Computed values

compound; system; method; remark; result
amorphous SiO2 with 4.1 OH per nm²; "C atom (in C12H28HfO4; bonded to H, O and 2 C; C-O 1.41 Å, C-C 1.52 Å; one of 3 alike) of reacted Hf(OiPr)4 (split into C9H21HfO3 (on O) and C3H7O (on Si)), coverage 0.34 per nm²"; PBEsol ΔSCF on r2SCAN+rVV10 geometries; "its lab check passed, but had no case like this; one small patch, and a learned potential made the glass; the surface is metastable, as it has a lower form; other products may be lower"; C 1s binding energy (referenced to the vacuum level of the adsorbate-free surface, calibrated to one measured line) 291.71 eV
amorphous Al2O3 with a surface OH density of 7.2 nm⁻²; "C atom (in a molecule with no bond to the surface; bonded to O and W; one of 6 alike) of intact adsorbed W(CO)6, adsorbed at an areal density of 0.90/nm²"; PBEsol ΔSCF on r2SCAN+rVV10 geometries; "its lab check passed, but had no case like this; one small patch, and a learned potential made the glass; the surface is metastable, as it has a lower form; a bond of the surface opens"; C 1s binding energy (referenced to the vacuum level of the adsorbate-free surface, calibrated to one measured line) 292.48 eV
fluorinated m-HfO2(-111) at a coverage of 18.3 F atoms nm⁻²; C atom (bonded to H and 3 F) of intact adsorbed CHF3, adsorbed at an areal density of 0.76/nm²; HSE06 ΔSCF on r2SCAN+rVV10 geometries; "its lab check passed, but had no case like this; the surface is metastable, as it has a lower form"; C 1s binding energy (referenced to the vacuum level of the adsorbate-free surface, calibrated to one measured line) 299.01 eV
clean Ta(110); "C atom (in C2H5N; bonded to 2 H and N, and to 2 Ta of the surface) of reacted SiMe2(NMe2)2 (split into C4H12NSi (on Ta), C2H5N (on Ta) and H (on Ta)), adsorbed at an areal density of 0.81/nm²"; PBEsol ΔSCF on r2SCAN+rVV10 geometries; "its lab check passed, but had no case like this; other products may be lower"; E_B(C 1s) (E_F = 0, calibrated to one experimental line) 284.93 eV
clean monoclinic ZrO2(-111) surface; "C atom (bonded to N and 2 C; one of 2 alike) of intact adsorbed benzotriazole, adsorbed at an areal density of 0.75/nm²"; r2SCAN ΔSCF on r2SCAN+rVV10 geometries; its lab check passed, but had no case like this; C 1s binding energy (referenced to the vacuum level of the adsorbate-free surface, calibrated to one measured line) 291.76 eV
clean Ir(111); "C atom (bonded to O and Co, and to Ir of the surface; one of 4 alike) of intact adsorbed dicobalt hexacarbonyl tert-butylacetylene, adsorbed at an areal density of 0.63/nm²"; RPBE ΔSCF on r2SCAN+rVV10 geometries; "its lab check passed, but had no case like this; partly dissociated, with a bond stretched by over 18%; at best metastable, as a reacted form is lower"; E_B(C 1s) (E_F = 0, calibrated to one experimental line) 285.55 eV
0.5 ML O(3-fold hollow)/Mo(110)-(2×1); "C atom (in C13H17HfO; bonded to 3 H and C; 4.8 Å above the adsorbate-free surface's top heavy atom) of reacted Hf(MeCp)2Me(OMe) (split into C13H17HfO (on Mo and O) and CH3 (on Mo)), adsorbed at an areal density of 0.55/nm²"; RPBE ΔSCF on r2SCAN+rVV10 geometries; "its lab check passed, but had no case like this; other products may be lower; the hole is probably overscreened in this small cell; a charge-transfer final state, so the main line may lie higher"; E_B(C 1s) (E_F = 0, calibrated to one experimental line) 285.99 eV
bare, unpassivated (10-10) GaN; "C atom (bonded to 3 H and Al; one of 2 alike) of intact adsorbed AlMe3, adsorbed at an areal density of 1.01/nm²"; HSE06 ΔSCF on r2SCAN+rVV10 geometries; "its lab check passed, but had no case like this; partly dissociated, with a bond stretched by over 18%; at best metastable, as a reacted form is lower"; C 1s binding energy (referenced to the vacuum level of the adsorbate-free surface, calibrated to one measured line) 288.40 eV
Si(100)-(2×1) with the dangling bond of every dimer atom saturated by one Cl; "C atom (in C2H2; bonded to H and C, and to Si of the surface) of reacted C2H2 (turned into C2H2Cl (with Cl from the slab, on Si)), adsorbed at an areal density of 0.85/nm²"; PBEsol ΔSCF on r2SCAN+rVV10 geometries; other products may be lower; C 1s binding energy (referenced to the vacuum level of the adsorbate-free surface, calibrated to one measured line) 289.19 eV
AlN(0001) with 75% OH and 25% H2O on the top-layer Al sites; "C atom (in C2H3O2; bonded to 3 H and C) of reacted acetic acid (split into C2H3O2 (on Al) and H (on O)), adsorbed at an areal density of 1.00/nm²"; r2SCAN ΔSCF on r2SCAN+rVV10 geometries; "its lab check passed, but had no case like this; the slab has an unscreened polarization field; the surface is metastable, as it has a lower form; the slab's own field lowers the top's lines by roughly 0.55 eV against the substrate's; other products may be lower"; C 1s binding energy (referenced to the vacuum level of the adsorbate-free surface, calibrated to one measured line) 290.08 eV
clean (10-10) surface of β-Si3N4; "C atom (bonded to 2 H, C and Zn; C-C 1.52 Å, C-Zn 2.07 Å) of intact adsorbed ZnEt2, adsorbed at an areal density of 0.76/nm²"; r2SCAN ΔSCF on r2SCAN+rVV10 geometries; "its lab check passed, but had no case like this; at best metastable, as a reacted form is lower"; C 1s binding energy (referenced to the vacuum level of the adsorbate-free surface, calibrated to one measured line) 289.41 eV
clean Ru(0001); C atom (bonded to H and 2 C) of intact adsorbed Pt(MeCp)Me3, adsorbed at an areal density of 0.99/nm²; RPBE ΔSCF on r2SCAN+rVV10 geometries; "its lab check passed, but had no case like this; partly dissociated, with a bond stretched by over 18%; at best metastable, as a reacted form is lower"; E_B(C 1s) (E_F = 0, calibrated to one experimental line) 283.55 eV
bare In0.5Ga0.5As(110); "C atom (bonded to 3 H and Si; one of 2 alike) of intact adsorbed SiMe2(NMe2)2, coverage 0.69 per nm²"; PBEsol ΔSCF on r2SCAN+rVV10 geometries; "its lab check passed, but had no case like this; the alloy is an ordered stand-in"; C 1s binding energy (referenced to the vacuum level of the adsorbate-free surface, calibrated to one measured line) 289.44 eV
hydroxylated hexagonal La2O3(0001), with 10.0 OH per nm²; "C atom (in C3H8AlO2; bonded to 3 H and C; one of 2 alike) of the adsorbed product of the step O-AlMe(OiPr)* + H2O → O-Al(OH)(OiPr)* + CH4 (earlier: AlMe2(OiPr) monomer binds at O-H and loses Me as CH4), coverage 0.83 per nm²"; HSE06 ΔSCF on r2SCAN+rVV10 geometries; "its lab check passed, but had no case like this; one of several forms of this termination; the surface is metastable, as it has a lower form; the product may have lower forms; a little less sure, as it converged slowly"; C 1s binding energy (referenced to the vacuum level of the adsorbate-free surface, calibrated to one measured line) 288.82 eV